DFT results

compound; system; method; remark; log10 of the uptake rate on W(110) over that on Si3N4 (150 °C); log10 of the uptake rate on W(110) over that on Si3N4 (250 °C); log10 of the uptake rate on W(110) over that on Si3N4 (350 °C)
clean W(110) vs. a-Si₃N₄ bearing 4.3 NH₂/nm² and 4.3 NH/nm²; "initial uptake of dicarbonyl(methylcyclopentadienyl)(nitrosyl)molybdenum after the inhibitor aniline (100 Pa; a layer with a one-molecule gap in each cell wherever it stays), precursor pressure at the surface 10 Pa"; transition-state theory on optB88-vdW//r2SCAN+rVV10 (no better than guessing on published processes); "r2SCAN+rVV10 missed its lab check on sticking probabilities; first steps on ideal surfaces, not a film's selectivity; one patch of a glass that a learned potential made; the slab has a lower form; this approach missed its lab check on selectivity; uptake on W(110) may be too high"; 9.8; 9.0; 8.4